Simulation summary

initially bare tetragonal SrTiO3(001), SrO-ended, after adsorbing 7.4 HF per nm², 1.21 nm² cell by r²SCAN+rVV10 (remark: a rebuilt layer, which a real surface needn't reach; from a provisional projection) -> pre-modification mean ICOHP of the back bonds to O that survive, at surface Ti that becomes bonded to 1 added F -4.44 eV, mean ICOHP of the intact Ti–O back bonds after modification, for surface Ti bonded to 1 added F -4.91 eV
initially bare rutile TiO2(110), after replacing 3.5 O per nm² by S, in-plane supercell area: 1.15 nm2 by r²SCAN+rVV10 (remark: from a provisional projection; sensitive to the slab's thickness) -> pre-modification mean ICOHP of the back bonds to O that survive, at surface Ti that becomes bonded to 1 added S -4.25 eV, mean ICOHP of the intact Ti–O back bonds after modification, for surface Ti bonded to 1 added S -4.52 eV
rearranged clean β-Ga₂O₃(010) + 15.3 adsorbed HCl per nm², in-plane supercell area: 1.37 nm2 by r²SCAN+rVV10 (remark: a rebuilt layer, which a real surface needn't reach; from a provisional projection) -> pre-modification ⟨ICOHP(Ga–O)⟩ over unbroken backbonds of outward-displaced surface Ga coordinated by 2 added Cl -5.23 eV